PBEsol gives a Sn monomer on Au(100) (remark: the same calculation in r2SCAN+rVV10 missed its lab check on metal adatoms) an E_ads (vs. isolated atom, negative = bound) of -4.545 eV.
PBEsol gives F/GaAs(110) (single adatom, bare surface) (remark: not checked against measurements) an E_ads (vs. isolated atom, negative = bound) of -3.980 eV.
HSE06+D3(BJ)//r²SCAN+rVV10 gives an adsorbed Si monomer on clean α-Al2O3(0001) (remark: not checked against measurements) an E_ads (vs. isolated atom, negative = bound) of -2.551 eV.
RPBE predicts that a single W adatom on the Al(111) surface alloy with 25 at.% Zr in the outermost layer (remark: the same calculation in r2SCAN+rVV10 missed its lab check on metal adatoms; a lower site may have been missed; the adatom is metastable, as it's lower once it enters or rearranges the surface; functionals disagree on its spin; the added element's arrangement is assumed) has an E_ads (vs. isolated atom, negative = bound) of -3.268 eV.